First-principles data

ordered LuSe0.25S0.75 in #221 / DFT-PBEsol / ΔH_f -1.86 eV atom⁻¹
Ca1 Ga2 Ge1 Pd1 in #107 / MACE-MPA-0 (machine-learned potential) / ΔH_f -0.60 eV atom⁻¹